At the PET-OMAD-S (machine-learned potential) level, BaMgSe₂ (P4/mmm, No. 123) shows a volume of 29 A^3/atom.
According to rVV10, Hf₂ZrS₃Te₃ (P3m1, No. 156) has a volume of 27 A^3/atom.
At the DFT (PBEsol) level, KTaN₂ (I4̄2d, No. 122) shows a volume of 18 A^3/atom.
According to DFT (PBEsol), Sn₂CSi (C2, No. 5) has a volume of 20 A^3/atom.